{"formula": "amorphous Y2Si2O7", "case": "one N2 molecule, at one cell's lowest site, centred 2.34 Å from the nearest atom of the undisturbed glass, closest contact N to O 2.45 Å, at rest", "xc": "r2SCAN+rVV10", "remark": "a learned potential made the glass", "rigid-host harmonic ω_max of the guest [cm^-1]": 2470, "2nd highest harmonic frequency from the guest-only partial Hessian [cm^-1]": 320, "ω_harm of the guest (3rd highest mode, fixed host) [cm^-1]": 280, "harmonic vibrational frequency of the guest's 4th highest mode with the glass atoms frozen [cm^-1]": 250, "harmonic vibrational frequency of the guest's 5th highest mode with the glass atoms frozen [cm^-1]": 240, "harmonic vibrational frequency of the guest's 6th highest mode with the glass atoms frozen [cm^-1]": 110}
{"formula": "amorphous Nb2O5", "case": "one Kr atom, at one cell's bottleneck, in a ring of 5 Nb and 5 O atoms, centred 1.97 Å from the nearest atom of the undisturbed glass, closest contact Kr to O 2.53 Å, at the transition state", "xc": "r2SCAN+rVV10", "remark": "a learned potential made the glass; bonds of the glass change; one of the path's saddles is unconfirmed, so the barrier may be too low", "rigid-host harmonic ω_max of the guest [cm^-1]": 230, "2nd highest harmonic frequency from the guest-only partial Hessian [cm^-1]": 180}
{"formula": "a-SiBCN (8 at.% H, Si28B24N54C8H10 supercell)", "case": "one Xe atom, at rest in the lowest-energy site of one cell, centered 2.94 Å from the nearest atom of the pristine glass, shortest contact Xe–H 2.95 Å", "xc": "r2SCAN+rVV10", "remark": "the glass is a bond-switching model", "rigid-host harmonic ω_max of the guest [cm^-1]": 40, "2nd highest harmonic frequency from the guest-only partial Hessian [cm^-1]": 30, "ω_harm of the guest (3rd highest mode, fixed host) [cm^-1]": 10}
{"formula": "amorphous LaAlO3", "case": "one He atom, at one cell's bottleneck, in a ring of 1 Al, 3 La and 4 O atoms, centred 1.21 Å from the nearest atom of the undisturbed glass, closest contact He to O 2.15 Å, at the transition state", "xc": "r2SCAN+rVV10", "remark": "a learned potential made the glass; bonds of the glass change; the top is approximate, as no saddle converged", "rigid-host harmonic ω_max of the guest [cm^-1]": 660, "2nd highest harmonic frequency from the guest-only partial Hessian [cm^-1]": 350}
{"formula": "amorphous Hf2Si2O5N2", "case": "one Ar atom, at one cell's bottleneck, in a ring of 4 Hf, 1 Si and 5 O atoms, centred 1.85 Å from the nearest atom of the undisturbed glass, closest contact Ar to Hf 2.42 Å, at the transition state", "xc": "r2SCAN+rVV10", "remark": "a learned potential made the glass; bonds of the glass change", "rigid-host harmonic ω_max of the guest [cm^-1]": 350, "2nd highest harmonic frequency from the guest-only partial Hessian [cm^-1]": 210}
{"formula": "organosilicate glass (SiCOH) with 25% of the bridging O atoms replaced by CH2 (Si32C16O48H32 supercell)", "case": "one HF molecule, at one cell's bottleneck, in a ring of 8 Si, 2 C and 6 O atoms, centred 2.17 Å from the nearest atom of the undisturbed glass, closest contact H to O 1.57 Å, at the transition state", "xc": "r2SCAN+rVV10", "remark": "the glass is a bond-switching model", "rigid-host harmonic ω_max of the guest [cm^-1]": 3380, "2nd highest harmonic frequency from the guest-only partial Hessian [cm^-1]": 910, "ω_harm of the guest (3rd highest mode, fixed host) [cm^-1]": 680, "harmonic vibrational frequency of the guest's 4th highest mode with the glass atoms frozen [cm^-1]": 310, "harmonic vibrational frequency of the guest's 5th highest mode with the glass atoms frozen [cm^-1]": 210}
{"formula": "La2Si2O7 (amorphous)", "case": "one Ne atom, at one cell's bottleneck, in a ring of 2 La, 3 Si and 5 O atoms, centred 0.88 Å from the nearest atom of the undisturbed glass, closest contact Ne to Si 2.48 Å, at the transition state", "xc": "r2SCAN+rVV10", "remark": "a learned potential made the glass; bonds of the glass change", "rigid-host harmonic ω_max of the guest [cm^-1]": 310, "2nd highest harmonic frequency from the guest-only partial Hessian [cm^-1]": 230}
{"formula": "amorphous HfAl2O5", "case": "one triplet O2 molecule, at one cell's lowest site, centred 0.89 Å from the nearest atom of the undisturbed glass, closest contact O to Hf 2.43 Å, at rest", "xc": "r2SCAN+rVV10", "remark": "a learned potential made the glass; bonds of the glass change; the search can miss sites where the gas takes an electron or reacts", "rigid-host harmonic ω_max of the guest [cm^-1]": 1490, "2nd highest harmonic frequency from the guest-only partial Hessian [cm^-1]": 280, "ω_harm of the guest (3rd highest mode, fixed host) [cm^-1]": 210, "harmonic vibrational frequency of the guest's 4th highest mode with the glass atoms frozen [cm^-1]": 180, "harmonic vibrational frequency of the guest's 5th highest mode with the glass atoms frozen [cm^-1]": 150, "harmonic vibrational frequency of the guest's 6th highest mode with the glass atoms frozen [cm^-1]": 130}
{"formula": "amorphous SiO_x (x = 1.5) in a supercell of composition Si44O66", "case": "one N2 molecule, at one cell's bottleneck, in a ring of 7 Si and 7 O atoms, centred 2.27 Å from the nearest atom of the undisturbed glass, closest contact N to O 2.54 Å, at the transition state", "xc": "r2SCAN+rVV10", "remark": "the glass is a bond-switching model; the top is approximate, as no saddle converged", "rigid-host harmonic ω_max of the guest [cm^-1]": 2480, "2nd highest harmonic frequency from the guest-only partial Hessian [cm^-1]": 300, "ω_harm of the guest (3rd highest mode, fixed host) [cm^-1]": 280, "harmonic vibrational frequency of the guest's 4th highest mode with the glass atoms frozen [cm^-1]": 160, "harmonic vibrational frequency of the guest's 5th highest mode with the glass atoms frozen [cm^-1]": 140}
{"formula": "GeS2 (amorphous)", "case": "one Kr atom, at the top of the barrier in one periodic cell's bottleneck, closest contact 3.10 Å between Kr of the gas and S of the glass, opening centred 2.32 Å from the nearest atom of the undisturbed structure", "xc": "r2SCAN+rVV10", "remark": "a learned potential made the glass", "rigid-host harmonic ω_max of the guest [cm^-1]": 100, "2nd highest harmonic frequency from the guest-only partial Hessian [cm^-1]": 90}
{"formula": "reduced-density amorphous SiO2", "case": "one CO2 molecule, guest at the transition state in a single cell's bottleneck, centred 2.91 Å from the closest atom of the undisturbed network, shortest nonbonded contact O···O = 2.93 Å", "xc": "r2SCAN+rVV10", "remark": "the glass is a bond-switching model; one of the path's saddles is unconfirmed, so the barrier may be too low; the top is approximate, as no saddle converged", "harmonic vibrational frequency of the guest's 7th highest mode with the glass atoms frozen [cm^-1]": 60, "harmonic vibrational frequency of the guest's 8th highest mode with the glass atoms frozen [cm^-1]": 50}
{"formula": "SnO2 (amorphous)", "case": "one He atom, at one cell's bottleneck, in a ring of 4 Sn and 4 O atoms, centred 1.56 Å from the nearest atom of the undisturbed glass, closest contacts He to O 1.96 Å and He to O 2.04 Å, at the transition state", "xc": "r2SCAN+rVV10", "remark": "a learned potential made the glass", "rigid-host harmonic ω_max of the guest [cm^-1]": 900, "2nd highest harmonic frequency from the guest-only partial Hessian [cm^-1]": 380}